Simulation summary

hexagonal La3RhIn3Sn2 [P-62m] by r2SCAN meta-GGA -> computed band gap 0.00 eV
monoclinic MgZn3Hf4N8 [C2] by TM -> computed band gap 2.21 eV
orthorhombic Cu2HgGeS2Te2 [Fmm2] by HSE06 hybrid DFT (remark: doubtful) -> computed band gap 0.48 eV
rhombohedral SrOsF6 [R-3], at the lattice parameters of BaOsF6 by HSE06 hybrid DFT -> computed band gap 2.19 eV